Relaxed structures from a DFT study of an O vacancy holding one H in amorphous Sn-Zn oxide (Sn:Zn = 1:2)

They can include metastable forms and reference structures, such as a clean host or a free molecule. Learned potentials proposed many of the starting structures, and made any amorphous part.

A periodic cell (HO87Sn22Zn44, charge +1), relaxed in r2SCAN:
154
Lattice="12.4159 0 0 0 12.4159 0 0 0 12.4159" pbc="T T T"
Zn 4.781 5.8 0.012
O 2.03 6.145 0.127
Zn 8.913 8.621 0.227
Sn 4.965 8.861 0.191
Sn 2.385 4.145 0.263
O 2.932 9.076 0.374
O 0.809 10.719 0.473
Sn 5.175 12.047 0.613
O 2.832 2.219 0.684
O 9.187 4.068 0.671
O 10.444 11.596 0.829
O 3.122 11.84 0.759
O 0.278 7.934 1.11
O 8.922 1.376 1.348
Zn 11.558 10.067 1.321
Zn 8.545 11.871 1.308
Sn 11.269 4.043 1.405
Zn 7.528 4.955 1.498
Zn 11.09 0.897 1.551
O 4.012 4.476 1.567
O 4.464 7.295 1.554
Sn 2.272 7.514 1.607
Zn 4.995 2.815 1.726
O 0.853 3.856 1.675
O 5.434 10.284 1.69
O 9.984 8.824 1.831
O 5.146 0.967 2.144
Sn 1.977 10.769 2.089
Zn 1.629 2.04 2.207
Zn 11.245 7.293 2.205
O 10.468 5.572 2.38
O 0.349 0.676 2.468
O 6.873 3.364 2.474
O 10.755 2.646 2.825
O 2.591 9.056 2.898
Zn 8.706 2.514 2.953
O 0.115 10.453 3.106
O 8.343 11.247 3.115
O 2.023 6.264 3.241
Zn 5.188 6.675 3.208
Zn 3.006 4.602 3.259
O 7.04 5.953 3.294
Zn 6.456 10.58 3.377
Zn 9.285 9.511 3.527
Zn 3.984 0.623 3.653
O 2.429 11.865 3.677
O 2.78 2.74 3.751
O 11.662 7.233 4.119
O 4.693 5.019 4.241
Zn 10.202 5.544 4.338
O 7.479 9.087 4.3
Sn 0.459 12.2 4.298
Sn 6.647 4.161 4.407
Zn 12.283 9.063 4.414
Zn 11.697 2.797 4.481
O 5.561 11.959 4.515
O 8.793 3.99 4.609
Zn 7.615 7.219 4.628
Zn 3.154 8.741 4.653
Zn 9.076 12.107 4.651
O 8.327 1.437 4.843
Zn 6.354 1.363 5.035
O 11.965 4.659 4.955
Sn 0.828 6.249 4.975
O 10.951 12.289 4.963
O 4.663 7.55 5.144
O 0.671 1.63 5.206
O 10.435 9.46 5.241
O 1.412 8.168 5.332
O 3.576 0.936 5.626
O 9.17 6.649 5.646
Sn 2.443 2.605 5.746
O 2.33 5.036 5.83
O 0.612 10.976 5.935
H 4.969 3.152 5.969
O 6.488 5.431 6.199
Sn 4.358 5.645 6.151
Zn 7.848 9.7 6.165
O 3.593 9.9 6.19
Sn 8.939 2.768 6.263
O 10.906 2.749 6.428
Sn 4.6 11.751 6.358
O 4.268 3.467 6.591
Zn 10.617 7.9 6.588
Sn 11.015 10.966 6.605
O 8.874 11.287 6.624
O 12.097 6.458 6.841
Zn 1.481 9.466 6.847
O 7.069 8.036 6.924
O 6.117 10.467 6.87
O 6.032 0.843 6.955
Zn 11.312 4.597 7.038
Sn 5.133 8.637 6.979
Zn 12.292 1.574 7.251
Sn 8.062 6.339 7.434
O 8.963 4.432 7.51
O 1.676 2.241 7.575
O 11.717 9.401 7.701
Zn 7.438 12.101 7.746
O 4.371 6.831 7.754
O 11.298 0.037 7.904
O 8.515 1.894 8.088
Zn 5.112 2.115 8.086
O 1.825 8.023 8.081
O 9.563 7.472 8.186
O 3.879 11.968 8.222
Zn 2.647 0.925 8.643
Sn 0.554 6.55 8.652
O 12.059 4.75 8.883
O 4.697 9.113 8.875
Zn 10.044 1.036 9.013
O 6.075 3.465 8.972
Sn 7.993 3.715 9.253
O 7.568 5.76 9.352
O 11.817 1.915 9.495
O 3.695 2.352 9.496
O 2.276 5.951 9.542
Sn 3.344 7.758 9.512
Zn 0.158 9.472 9.493
Zn 4.959 10.951 9.464
O 6.862 11.586 9.544
Zn 2.865 4.109 9.702
Zn 9.939 8.098 9.925
Zn 0.182 0.27 10.004
O 12.027 7.579 10.135
O 2.059 9.33 10.177
O 9.73 3.727 10.402
O 12.002 11.001 10.446
O 2.088 0.058 10.473
Sn 11.898 3.592 10.556
Zn 7.035 0.641 10.816
O 9.333 0.638 10.788
Zn 5.387 3.058 10.814
Zn 7.467 10.32 10.94
O 7.425 2.596 11.021
O 1.418 3.507 10.987
Zn 7.152 6.826 10.998
O 9.321 9.722 10.972
O 4.558 7.414 11.127
O 4.021 4.323 11.348
Zn 10.34 11.354 11.301
Zn 3.158 1.43 11.386
O 9.143 7.113 11.437
O 4.585 10.627 11.401
O 5.136 1.109 11.595
Sn 2.354 10.7 11.554
Zn 9.604 5.366 11.665
Zn 0.244 6.847 11.871
Sn 9.19 2.303 12.009
O 11.599 5.128 11.975
O 6.903 8.683 11.968
O 11.253 2.447 12.371
O 6.678 5.583 12.373
O 7.135 11.77 12.393

A periodic cell (HO87Sn22Zn44, charge +1), relaxed in HSE06:
154
Lattice="12.4159 0 0 0 12.4159 0 0 0 12.4159" pbc="T T T"
Zn 4.75 5.799 0.004
O 2.056 6.123 0.141
Zn 8.913 8.609 0.224
Sn 4.958 8.851 0.195
Sn 2.378 4.123 0.281
O 2.936 9.073 0.387
O 0.826 10.71 0.462
Sn 5.179 12.034 0.602
O 2.791 2.2 0.681
O 9.187 4.086 0.66
O 10.434 11.619 0.813
O 3.137 11.807 0.767
O 0.309 7.908 1.105
O 8.926 1.41 1.339
Zn 11.548 10.108 1.313
Zn 8.546 11.907 1.323
Sn 11.264 4.055 1.395
Zn 11.073 0.926 1.532
Zn 7.514 4.955 1.499
O 4.457 7.291 1.55
O 3.984 4.444 1.587
Sn 2.279 7.499 1.609
O 0.835 3.857 1.663
O 5.44 10.277 1.676
Zn 5.011 2.81 1.764
O 9.999 8.831 1.82
O 5.143 0.945 2.128
Sn 1.981 10.727 2.074
Zn 1.611 2.037 2.216
Zn 11.269 7.306 2.21
O 10.491 5.582 2.374
O 0.306 0.696 2.476
O 6.872 3.371 2.49
O 10.752 2.687 2.825
O 2.602 9.041 2.894
Zn 8.711 2.542 2.961
O 0.119 10.442 3.083
O 8.353 11.25 3.12
O 2.011 6.275 3.239
Zn 5.187 6.662 3.201
Zn 2.994 4.612 3.288
O 7.032 5.947 3.31
Zn 6.475 10.56 3.363
Zn 9.29 9.512 3.518
Zn 4.019 0.5 3.628
O 2.394 11.862 3.631
O 2.72 2.765 3.78
O 11.674 7.237 4.125
O 4.691 5.021 4.248
Zn 10.219 5.555 4.337
O 7.496 9.074 4.288
Sn 0.43 12.182 4.265
Sn 6.64 4.165 4.426
Zn 12.273 9.078 4.422
Zn 11.724 2.825 4.47
O 5.593 11.932 4.526
O 8.787 4.001 4.623
Zn 7.595 7.207 4.656
Zn 3.155 8.748 4.662
Zn 9.055 12.117 4.673
O 8.34 1.458 4.873
O 10.94 12.257 4.943
O 11.994 4.682 4.975
Sn 0.844 6.282 4.984
Zn 6.367 1.369 5.058
O 4.67 7.558 5.144
O 0.657 1.594 5.19
O 1.407 8.198 5.33
O 10.433 9.457 5.253
O 3.608 0.88 5.584
Sn 2.453 2.49 5.733
O 9.165 6.644 5.656
H 4.921 3.172 5.939
O 2.344 5.164 5.854
O 0.595 10.981 5.907
Sn 4.339 5.675 6.138
O 6.466 5.432 6.205
Zn 7.854 9.678 6.155
O 3.635 9.904 6.181
Sn 8.96 2.794 6.266
O 10.917 2.768 6.423
Sn 4.632 11.731 6.365
O 4.214 3.456 6.559
Zn 10.613 7.897 6.601
Sn 11.009 10.968 6.596
O 8.875 11.268 6.625
O 12.112 6.482 6.858
O 7.055 8.017 6.904
Zn 1.428 9.464 6.855
O 6.135 10.454 6.888
O 6.034 0.831 6.962
Zn 11.379 4.599 7.028
Sn 5.134 8.632 6.979
Zn 12.283 1.538 7.211
Sn 8.056 6.336 7.434
O 1.682 2.166 7.54
O 8.939 4.442 7.507
O 4.367 6.847 7.745
O 11.735 9.427 7.698
Zn 7.423 12.051 7.748
O 11.265 0.044 7.877
O 8.536 1.934 8.082
Zn 5.11 2.143 8.057
O 1.823 8.042 8.101
O 9.527 7.501 8.181
O 3.894 11.959 8.209
Zn 2.667 0.904 8.666
Sn 0.571 6.562 8.656
O 12.091 4.756 8.886
O 4.7 9.109 8.868
Zn 10.054 1.059 9.014
O 6.089 3.457 8.969
Sn 7.998 3.715 9.24
O 7.57 5.751 9.344
O 11.83 1.912 9.519
O 3.694 2.356 9.49
O 2.288 5.975 9.538
Sn 3.346 7.774 9.505
Zn 0.159 9.483 9.517
Zn 4.966 10.944 9.461
O 6.865 11.581 9.559
Zn 2.864 4.122 9.731
Zn 9.924 8.097 9.925
Zn 0.198 0.286 10.079
O 12.038 7.576 10.13
O 2.072 9.339 10.191
O 9.735 3.732 10.387
O 11.966 11.021 10.43
O 2.104 0.042 10.492
Sn 11.9 3.598 10.55
Zn 7.055 0.64 10.829
O 9.326 0.666 10.79
Zn 5.388 3.052 10.795
O 7.437 2.61 11.013
O 1.407 3.53 10.998
Zn 7.144 6.808 11.007
O 9.305 9.717 10.979
Zn 7.452 10.312 10.961
O 4.535 7.429 11.125
Zn 10.306 11.361 11.288
Zn 3.174 1.428 11.393
O 4.015 4.294 11.372
O 9.127 7.106 11.43
O 4.588 10.615 11.405
O 5.143 1.096 11.598
Zn 9.622 5.367 11.646
Sn 2.382 10.691 11.565
Zn 0.274 6.831 11.867
Sn 9.189 2.328 12.001
O 11.603 5.125 11.963
O 6.884 8.675 11.98
O 11.239 2.47 12.365
O 6.647 5.59 12.388
O 7.134 11.772 12.406

A periodic cell (HO87Sn22Zn44, charge +1), relaxed in r2SCAN:
154
Lattice="12.4159 0 0 0 12.4159 0 0 0 12.4159" pbc="T T T"
O 6.691 5.685 0.008
Zn 4.789 5.802 0.014
O 2.029 6.166 0.097
Sn 2.39 4.171 0.235
Zn 8.915 8.669 0.221
Sn 4.971 8.856 0.197
O 2.939 9.096 0.38
O 0.82 10.741 0.45
Sn 5.189 12.047 0.612
O 2.878 2.253 0.692
O 9.161 4.102 0.651
O 10.451 11.66 0.804
O 3.135 11.852 0.752
O 0.279 7.949 1.084
O 8.878 1.425 1.325
Zn 11.558 10.124 1.291
Zn 8.552 11.915 1.294
Sn 11.267 4.064 1.393
Zn 11.104 0.949 1.527
Zn 7.5 4.963 1.52
Zn 4.908 2.781 1.64
O 0.856 3.867 1.646
O 3.992 4.51 1.562
O 4.458 7.309 1.581
Sn 2.268 7.524 1.593
O 5.445 10.283 1.681
O 9.997 8.877 1.806
Sn 1.98 10.78 2.076
O 5.152 0.956 2.15
Zn 1.658 2.071 2.222
Zn 11.233 7.324 2.166
O 10.447 5.604 2.344
O 6.816 3.363 2.415
O 0.354 0.728 2.457
O 10.744 2.675 2.816
Zn 8.687 2.541 2.941
O 2.561 9.063 2.898
O 0.105 10.504 3.076
O 8.35 11.285 3.096
O 1.984 6.274 3.215
Zn 2.971 4.608 3.257
Zn 5.138 6.673 3.26
O 6.974 5.908 3.411
Zn 6.467 10.595 3.354
Zn 9.306 9.56 3.502
Zn 3.994 0.62 3.659
O 2.427 11.885 3.657
O 2.799 2.743 3.763
O 11.604 7.296 4.083
O 4.643 5.019 4.297
Zn 10.132 5.539 4.298
O 7.504 9.108 4.25
Sn 0.465 12.245 4.282
Sn 6.509 4.021 4.361
Zn 12.273 9.116 4.375
Zn 11.724 2.831 4.465
O 5.567 11.929 4.522
O 8.733 4.003 4.587
Zn 7.639 7.252 4.595
Zn 3.119 8.722 4.65
Zn 9.075 12.136 4.641
O 8.312 1.455 4.841
O 11.876 4.709 4.914
Sn 0.747 6.294 4.927
O 10.951 12.329 4.946
Zn 6.34 1.325 5.057
O 0.695 1.673 5.195
O 4.596 7.494 5.166
O 10.433 9.501 5.226
O 1.357 8.2 5.317
O 3.596 0.904 5.63
O 9.162 6.658 5.649
Sn 2.503 2.588 5.79
O 2.169 5.111 5.806
O 0.609 11.018 5.912
Zn 7.825 9.701 6.129
Sn 8.96 2.802 6.228
Sn 4.146 5.564 6.198
O 3.587 9.874 6.176
O 10.922 2.763 6.41
Sn 4.6 11.715 6.366
O 6.383 5.256 6.578
Zn 10.635 7.954 6.558
Sn 11.013 11.001 6.585
O 8.856 11.288 6.602
O 4.067 3.567 6.687
O 12.042 6.492 6.836
O 7.028 7.946 6.752
Zn 1.446 9.486 6.839
O 6.112 10.414 6.875
O 6.024 0.824 6.96
Zn 11.288 4.622 7.02
Sn 5.099 8.583 6.956
Zn 12.298 1.566 7.23
H 6.238 4.621 7.335
O 9.028 4.496 7.49
Sn 8.139 6.411 7.473
O 1.677 2.145 7.601
O 11.755 9.444 7.676
Zn 7.426 12.082 7.735
Zn 5.086 2.301 7.832
O 4.313 6.808 7.758
O 11.264 0.063 7.886
O 8.538 1.958 8.061
O 1.819 8.037 8.073
O 9.53 7.665 8.168
O 3.856 11.879 8.22
Sn 0.551 6.563 8.625
Zn 2.735 0.913 8.652
O 6.145 3.601 8.752
O 12.057 4.763 8.869
O 4.738 9.062 8.872
Zn 10.039 1.06 9.004
Sn 8.051 3.741 9.22
O 7.653 5.802 9.376
Zn 4.976 10.908 9.45
O 11.802 1.922 9.51
O 3.792 2.374 9.466
O 2.258 5.948 9.536
Sn 3.34 7.75 9.511
Zn 0.179 9.505 9.481
O 6.861 11.591 9.534
Zn 2.869 4.1 9.658
Zn 9.977 8.166 9.939
Zn 0.223 0.307 10.009
O 12.029 7.605 10.11
O 2.073 9.344 10.171
O 9.742 3.754 10.403
O 11.999 11.041 10.415
O 2.118 0.083 10.484
Sn 11.908 3.607 10.547
Zn 5.377 3.08 10.649
Zn 7.011 0.658 10.799
O 9.292 0.682 10.772
O 7.388 2.651 10.926
Zn 7.47 10.345 10.936
O 1.435 3.492 10.969
Zn 7.192 6.864 11.015
O 9.331 9.774 10.976
O 4.544 7.417 11.14
O 4.043 4.335 11.318
Zn 10.344 11.411 11.277
Zn 3.193 1.441 11.395
O 9.185 7.161 11.437
O 4.598 10.625 11.395
Sn 2.381 10.713 11.547
O 5.156 1.131 11.618
Zn 9.616 5.405 11.67
Zn 0.247 6.872 11.846
Sn 9.156 2.345 11.989
O 11.611 5.142 11.961
O 6.912 8.706 11.957
O 11.23 2.473 12.368
O 7.143 11.786 12.382

A periodic cell (HO87Sn22Zn44, charge +1), relaxed in HSE06:
154
Lattice="12.4159 0 0 0 12.4159 0 0 0 12.4159" pbc="T T T"
O 6.656 5.676 0.001
Zn 4.755 5.807 0.006
O 2.051 6.148 0.112
Zn 8.916 8.655 0.217
Sn 4.962 8.849 0.2
Sn 2.383 4.156 0.253
O 2.941 9.091 0.39
O 0.836 10.734 0.445
O 9.16 4.115 0.638
Sn 5.193 12.033 0.605
O 2.862 2.243 0.696
O 10.443 11.681 0.791
O 3.148 11.822 0.764
O 0.306 7.926 1.082
O 8.885 1.455 1.313
Zn 11.549 10.162 1.29
Zn 8.554 11.948 1.309
Sn 11.263 4.073 1.382
Zn 11.091 0.975 1.512
Zn 7.477 4.948 1.499
O 0.84 3.865 1.633
O 3.968 4.491 1.576
O 4.452 7.308 1.577
Sn 2.273 7.513 1.595
Zn 4.894 2.766 1.654
O 5.451 10.275 1.668
O 10.009 8.884 1.798
O 5.148 0.932 2.139
Sn 1.98 10.749 2.068
Zn 1.645 2.071 2.232
Zn 11.252 7.337 2.172
O 10.472 5.61 2.336
O 6.809 3.362 2.423
O 0.322 0.743 2.465
O 10.744 2.709 2.813
Zn 8.693 2.563 2.944
O 2.57 9.053 2.893
O 0.111 10.497 3.061
O 8.358 11.29 3.104
O 1.976 6.285 3.215
Zn 2.965 4.617 3.28
Zn 5.135 6.667 3.26
Zn 6.482 10.581 3.344
O 6.965 5.901 3.416
Zn 9.311 9.564 3.496
Zn 4.019 0.524 3.644
O 2.396 11.884 3.623
O 2.756 2.763 3.783
O 11.618 7.301 4.089
O 7.518 9.094 4.241
O 4.646 5.018 4.307
Zn 10.151 5.547 4.296
Sn 0.443 12.235 4.258
Sn 6.508 4.026 4.358
Zn 12.27 9.13 4.388
Zn 11.743 2.854 4.459
O 5.588 11.908 4.534
O 8.733 4.012 4.594
Zn 7.632 7.239 4.606
Zn 3.121 8.716 4.653
Zn 9.058 12.146 4.666
O 8.321 1.476 4.868
O 11.896 4.729 4.93
Sn 0.756 6.316 4.934
O 10.944 12.304 4.931
Zn 6.349 1.328 5.082
O 0.691 1.65 5.18
O 4.604 7.494 5.163
O 10.434 9.501 5.233
O 1.358 8.216 5.318
O 3.625 0.871 5.601
O 9.159 6.659 5.656
Sn 2.518 2.521 5.778
O 2.178 5.181 5.815
O 0.594 11.018 5.887
Zn 7.828 9.677 6.122
Sn 8.975 2.829 6.228
Sn 4.14 5.563 6.194
O 3.617 9.874 6.168
O 10.929 2.78 6.403
Sn 4.62 11.7 6.371
O 6.371 5.261 6.591
Zn 10.636 7.957 6.574
Sn 11.009 11.004 6.577
O 8.854 11.269 6.602
O 4.034 3.56 6.669
O 7.015 7.931 6.752
Zn 1.424 9.488 6.838
O 12.056 6.509 6.853
Sn 5.096 8.571 6.949
O 6.12 10.399 6.884
O 6.023 0.811 6.972
Zn 11.322 4.629 7.021
Zn 12.299 1.537 7.185
H 6.235 4.627 7.343
O 9.025 4.512 7.485
Sn 8.138 6.411 7.47
O 1.687 2.081 7.567
O 4.29 6.816 7.738
O 11.758 9.468 7.676
Zn 7.401 12.019 7.736
Zn 5.087 2.319 7.819
O 11.237 0.075 7.856
O 8.559 2.004 8.054
O 1.806 8.06 8.099
O 9.503 7.681 8.165
O 3.864 11.868 8.207
Sn 0.557 6.575 8.632
Zn 2.752 0.899 8.669
O 6.155 3.599 8.751
O 12.08 4.772 8.878
O 4.734 9.05 8.857
Zn 10.051 1.087 9
Sn 8.057 3.746 9.207
O 7.657 5.794 9.363
Zn 4.976 10.893 9.446
O 11.814 1.922 9.534
O 3.789 2.377 9.467
O 2.261 5.973 9.533
Sn 3.333 7.766 9.506
Zn 0.183 9.518 9.497
O 6.858 11.579 9.549
Zn 2.864 4.113 9.689
Zn 9.964 8.165 9.938
Zn 0.24 0.321 10.071
O 12.034 7.606 10.108
O 2.086 9.358 10.184
O 9.746 3.758 10.389
O 11.971 11.06 10.4
O 2.135 0.07 10.504
Sn 11.91 3.613 10.543
Zn 5.385 3.086 10.634
Zn 7.027 0.655 10.81
O 9.286 0.707 10.769
O 7.4 2.663 10.916
O 1.424 3.51 10.983
Zn 7.183 6.851 11.019
O 9.316 9.769 10.984
Zn 7.456 10.336 10.959
O 4.518 7.434 11.136
O 4.034 4.311 11.338
Zn 10.317 11.416 11.266
Zn 3.214 1.444 11.4
O 9.168 7.152 11.429
O 4.599 10.615 11.4
O 5.166 1.12 11.626
Sn 2.403 10.708 11.561
Zn 9.633 5.405 11.651
Zn 0.271 6.86 11.844
Sn 9.158 2.366 11.978
O 11.614 5.139 11.951
O 6.891 8.696 11.968
O 11.218 2.494 12.361
O 7.142 11.785 12.396

A periodic cell (HO87Sn22Zn44, charge +1), relaxed in r2SCAN:
154
Lattice="12.4159 0 0 0 12.4159 0 0 0 12.4159" pbc="T T T"
O 11.205 2.461 0.003
Zn 4.76 5.764 0.031
O 1.991 6.155 0.106
Zn 8.893 8.636 0.241
Sn 4.945 8.834 0.176
Sn 2.332 4.163 0.278
O 2.91 9.085 0.394
O 0.796 10.723 0.444
Sn 5.162 12.027 0.639
O 2.818 2.223 0.731
O 9.136 4.06 0.68
O 10.41 11.626 0.834
O 3.12 11.825 0.776
O 0.25 7.93 1.129
O 8.845 1.389 1.324
Zn 11.537 10.103 1.309
Zn 8.516 11.885 1.326
Sn 11.204 4.077 1.486
Zn 7.514 4.967 1.452
Zn 11.038 0.933 1.56
O 3.952 4.478 1.589
O 4.459 7.284 1.553
Sn 2.257 7.498 1.602
Zn 4.662 2.698 1.705
O 0.8 3.855 1.67
O 5.43 10.247 1.669
O 9.938 8.905 1.853
Sn 1.962 10.711 2.066
O 5.16 0.946 2.219
Zn 11.177 7.347 2.218
Zn 1.568 2.079 2.256
O 10.318 5.646 2.343
O 0.287 0.721 2.473
O 6.899 3.521 2.659
Zn 8.603 2.497 2.911
O 10.657 2.661 2.878
O 2.582 9.027 2.913
O 0.097 10.441 3.074
O 2.09 6.274 3.231
O 8.298 11.397 3.18
O 7.108 6.251 3.262
Zn 5.158 6.8 3.273
Zn 6.447 10.499 3.321
Zn 3.06 4.595 3.35
Zn 9.344 9.718 3.561
O 2.364 11.838 3.64
Zn 3.889 0.578 3.659
O 2.84 2.676 3.737
O 11.639 7.28 4.113
O 4.845 4.971 4.238
Zn 10.272 5.56 4.335
O 7.532 9.218 4.324
Sn 0.431 12.203 4.271
Sn 6.87 4.565 4.365
Zn 12.279 9.091 4.432
Zn 11.749 2.837 4.496
O 12.045 4.699 4.502
O 5.335 11.662 4.482
O 7.912 1.645 4.627
Zn 7.852 7.419 4.609
Zn 3.111 8.658 4.668
Zn 9.012 12.382 4.694
O 8.806 4.034 4.761
Zn 6.331 0.789 4.925
Sn 0.82 6.227 4.915
O 10.906 12.201 4.857
O 4.642 7.48 5.128
O 0.68 1.622 5.201
O 10.408 9.462 5.278
O 1.369 8.129 5.355
O 3.531 0.819 5.635
O 2.333 4.987 5.676
O 9.22 6.621 5.67
Sn 2.512 2.567 5.775
O 0.565 10.944 5.889
H 9.633 1.054 6.169
Sn 4.354 5.422 6.191
O 3.503 9.784 6.241
Zn 7.78 9.766 6.223
Sn 9.059 2.67 6.299
O 6.54 5.245 6.261
Sn 4.483 11.622 6.412
O 11.062 3.027 6.466
O 4.205 3.427 6.571
Zn 10.657 7.906 6.604
Sn 10.983 10.988 6.591
O 8.822 11.329 6.656
O 12.082 6.35 6.839
O 7.075 7.958 6.832
O 5.978 0.752 6.891
Zn 1.453 9.452 6.856
O 6.024 10.363 6.892
Sn 5.105 8.511 6.952
Zn 12.28 1.672 7.261
Zn 11.058 4.723 7.345
Sn 8.09 6.314 7.445
O 1.695 2.188 7.594
O 8.995 4.406 7.566
O 4.369 6.716 7.714
O 11.717 9.414 7.699
Zn 5.13 2.266 7.841
Zn 7.463 12.252 7.816
O 11.291 0.088 7.861
O 1.817 7.99 8.083
O 8.439 1.917 8.212
O 9.604 7.426 8.202
O 3.795 11.836 8.267
Zn 2.704 0.91 8.653
Sn 0.547 6.544 8.666
O 6.038 3.49 8.945
O 4.726 8.995 8.871
Zn 10.031 1.035 9.026
O 11.999 4.815 9.05
Sn 7.947 3.706 9.284
O 7.551 5.769 9.351
Zn 4.974 10.851 9.443
O 11.781 1.933 9.524
O 3.717 2.331 9.513
O 2.268 5.91 9.533
Sn 3.326 7.713 9.52
Zn 0.15 9.485 9.505
O 6.834 11.595 9.55
Zn 2.841 4.061 9.699
Zn 9.945 8.098 9.944
Zn 0.186 0.289 9.984
O 12.023 7.602 10.143
O 2.06 9.32 10.172
O 9.692 3.734 10.437
O 11.961 11.029 10.406
O 2.07 0.063 10.498
Sn 11.868 3.574 10.649
Zn 5.316 3.026 10.747
Zn 6.973 0.647 10.836
O 9.303 0.637 10.797
Zn 7.464 10.331 10.941
O 7.364 2.6 11.036
O 1.399 3.461 11.018
Zn 7.144 6.843 10.989
O 9.313 9.726 10.976
O 4.516 7.381 11.147
Zn 10.323 11.369 11.305
Zn 3.124 1.439 11.404
O 3.979 4.3 11.373
O 4.569 10.601 11.393
O 9.134 7.123 11.455
Sn 2.359 10.702 11.541
O 5.097 1.108 11.667
Zn 9.587 5.372 11.691
Zn 0.189 6.858 11.891
O 6.884 8.682 11.943
Sn 9.149 2.308 11.999
O 11.567 5.13 12.041
O 6.656 5.603 12.36
O 7.112 11.76 12.404

A periodic cell (HO87Sn22Zn44, charge +1), relaxed in HSE06:
154
Lattice="12.4159 0 0 0 12.4159 0 0 0 12.4159" pbc="T T T"
Zn 4.726 5.768 0.028
O 2.005 6.145 0.116
Zn 8.885 8.621 0.236
Sn 4.937 8.828 0.175
Sn 2.312 4.158 0.293
O 2.915 9.073 0.387
O 0.809 10.712 0.441
Sn 5.16 12.011 0.63
O 2.775 2.212 0.722
O 9.142 4.071 0.66
O 10.408 11.639 0.818
O 3.128 11.795 0.786
O 0.27 7.915 1.124
O 8.859 1.414 1.313
Zn 11.526 10.127 1.308
Zn 8.52 11.914 1.323
Zn 7.492 4.927 1.428
Zn 11.034 0.949 1.54
Sn 11.195 4.08 1.469
O 4.45 7.285 1.547
O 3.916 4.453 1.598
Sn 2.257 7.498 1.597
Zn 4.576 2.65 1.687
O 0.779 3.857 1.664
O 5.437 10.239 1.654
O 9.947 8.901 1.841
Sn 1.947 10.702 2.064
O 5.143 0.921 2.203
Zn 11.195 7.355 2.223
Zn 1.544 2.086 2.273
O 10.354 5.643 2.342
O 0.265 0.721 2.477
O 6.937 3.537 2.692
Zn 8.62 2.499 2.928
O 10.667 2.688 2.873
O 2.582 9.032 2.896
O 0.091 10.442 3.067
O 2.075 6.289 3.22
O 8.308 11.383 3.161
O 7.111 6.27 3.294
Zn 5.17 6.797 3.261
Zn 6.462 10.498 3.312
Zn 3.058 4.61 3.373
Zn 3.912 0.491 3.649
Zn 9.339 9.698 3.553
O 2.335 11.838 3.621
O 2.819 2.688 3.744
O 11.652 7.292 4.118
O 4.862 4.971 4.24
Zn 10.284 5.582 4.335
O 7.545 9.229 4.335
Sn 0.41 12.198 4.258
Sn 6.89 4.587 4.373
Zn 11.762 2.862 4.495
Zn 12.276 9.109 4.453
O 5.369 11.657 4.498
O 7.94 1.62 4.634
O 12.051 4.724 4.563
Zn 7.793 7.427 4.682
Zn 3.116 8.657 4.655
Zn 9.015 12.358 4.685
O 8.799 4.025 4.794
Sn 0.831 6.249 4.914
O 10.905 12.206 4.871
Zn 6.34 0.806 4.963
O 4.655 7.496 5.11
O 0.686 1.611 5.175
O 10.406 9.473 5.287
O 1.378 8.138 5.353
O 3.572 0.797 5.611
O 2.351 5.039 5.653
O 9.214 6.615 5.682
Sn 2.529 2.511 5.754
O 0.551 10.941 5.869
H 9.639 1.058 6.214
Sn 4.348 5.42 6.171
O 3.518 9.788 6.23
Zn 7.774 9.775 6.232
Sn 9.081 2.67 6.306
O 6.537 5.233 6.262
Sn 4.507 11.607 6.415
O 11.075 3.026 6.471
O 4.178 3.429 6.555
Zn 10.649 7.915 6.62
Sn 10.981 10.994 6.594
O 8.827 11.331 6.668
O 7.062 7.929 6.812
Zn 1.466 9.46 6.845
O 5.978 0.746 6.908
O 12.094 6.371 6.858
Sn 5.097 8.495 6.938
O 6.017 10.338 6.903
Zn 12.29 1.649 7.227
Zn 11.086 4.724 7.339
Sn 8.095 6.301 7.447
O 1.712 2.132 7.553
O 9.002 4.401 7.571
O 4.349 6.714 7.675
O 11.709 9.435 7.7
Zn 5.123 2.287 7.826
Zn 7.48 12.272 7.833
O 11.292 0.091 7.853
O 1.802 8.017 8.108
O 8.449 1.927 8.214
O 9.569 7.445 8.202
O 3.803 11.824 8.252
Zn 2.722 0.896 8.663
Sn 0.55 6.558 8.671
O 6.053 3.47 8.948
O 4.717 8.977 8.851
Zn 10.054 1.056 9.03
O 12.017 4.824 9.055
Sn 7.955 3.698 9.276
O 7.552 5.748 9.339
Zn 4.981 10.835 9.429
O 11.8 1.934 9.546
O 3.706 2.338 9.517
O 2.272 5.938 9.525
Sn 3.311 7.736 9.523
Zn 0.153 9.496 9.51
O 6.833 11.597 9.557
Zn 2.836 4.081 9.728
Zn 9.932 8.101 9.945
Zn 0.2 0.293 10.029
O 12.026 7.604 10.139
O 2.07 9.335 10.183
O 9.697 3.73 10.423
O 11.941 11.038 10.4
O 2.084 0.045 10.51
Sn 11.868 3.583 10.642
Zn 5.316 3.03 10.739
O 9.304 0.657 10.797
Zn 6.977 0.65 10.851
O 7.377 2.609 11.033
O 1.386 3.488 11.029
Zn 7.131 6.825 10.994
O 9.296 9.723 10.983
Zn 7.449 10.33 10.955
O 4.495 7.395 11.139
Zn 10.302 11.37 11.293
Zn 3.132 1.442 11.396
O 3.966 4.28 11.395
O 9.113 7.114 11.444
O 4.57 10.595 11.393
Sn 2.377 10.696 11.556
O 5.095 1.108 11.684
Zn 9.604 5.372 11.668
Zn 0.206 6.851 11.888
O 6.862 8.676 11.945
Sn 9.154 2.321 11.989
O 11.569 5.127 12.03
O 11.198 2.478 12.41
O 6.621 5.602 12.367
O 7.105 11.764 12.41
